When the (100) surface of BaCu2P2 [I4/mmm] (7.9 Å film) is calculated with GGA-PBEsol, the work function Φ is 3.99 eV.